Calculated properties

LDA predicts that the tetragonal (P42/nmc) phase of ZrO2 with cation-site Ta on 6.25% of cation sites and anion-site N on 3.12% of anion sites (relaxed lattice parameters and positions (zero stress), one Zr30Ta2O62N2 SQS, no configurational averaging) (remark: the same calculation in r2SCAN+rVV10 missed its lab check) has a mean static permittivity (at fixed strain) of 44.5, a lowest principal static permittivity (at fixed strain) of 21.3, a middle principal static permittivity (at fixed strain) of 53.3 and a highest principal static permittivity (at fixed strain) of 58.9.
transition-state theory on optB88-vdW//r2SCAN+rVV10 gives the reaction BuSH → SBu* + H* (by S-H scission; BuSH = butanethiol) on Pt(111) (clean surface) (surface cell area 1.07 nm², p = 10 Pa) (remark: r2SCAN+rVV10 missed its lab check on sticking probabilities; its electronic state is in doubt) a Arrhenius activation energy of the reaction from the adsorbed state (250 °C) of 0.11 eV, a log10 of the rate constant of the reaction from the adsorbed state in s⁻¹ (250 °C) of 11.6, a log10 of the reverse rate constant in s⁻¹ (250 °C) of 6.6 and a log10 of the reaction probability per collision (250 °C) of 0.0.